First-principles data

We ran PET-MAD-S 1.6+D3(BJ) (machine-learned potential) on AlInSi2S6 in Cm (remark: doubtful: the cell and its end members may not have kept one structure) and found that its formation energy referenced to the C2/m phases of InSiS3 and AlSiS3 is -8.301 meV/atom.